{"formula": "amorphous In-Ga-Zn-O (In:Ga:Zn = 1:4:1)", "case": "O atom (bonded to 1 In, 2 Ga and 1 Zn; 3.21 Å from the defect) at interstitial H (charge -1; as a hydroxyl; nearest metals Zn at 2.4 Å, Ga at 2.5 Å, In at 2.6 Å, Zn at 2.7 Å and Zn at 2.7 Å)", "xc": "DFT-r2SCAN", "remark": "not checked against measurements; a learned potential made the glass; it may ionize in a larger cell; metals trap two of the electrons, and in HSE06 such forms are almost never as stable as charge +1; without the cell's charged background, about 0.2 eV higher per unit of positive charge; with the core hole its sign may differ", "initial-state O 1s core-level shift (CLS) from the mean O binding energy in the defect-free film [eV]": 0.12, "O 1s BE shift (initial state only, same atom, defective minus pristine) [eV]": 0.01}
{"formula": "the reaction SiH3N(CH3)2* → SiH2N(CH3)2* + H* on Si-terminated PtSi(011) (axes b < a < c) precovered with 3.8 CH2CHCH2 per nm²", "case": "1.58 nm² cell", "xc": "harmonic transition-state theory on r2SCAN+rVV10//rev-vdW-DF2", "remark": "the same calculation in rev-vdW-DF2 missed its lab check on clean surfaces' barriers; may be too fast, as any rise to the separated fragments isn't counted", "200 °C forward rate constant, log10(k/s⁻¹)": 6.6, "300 °C forward rate constant, log10(k/s⁻¹)": 7.1, "400 °C forward rate constant, log10(k/s⁻¹)": 7.5}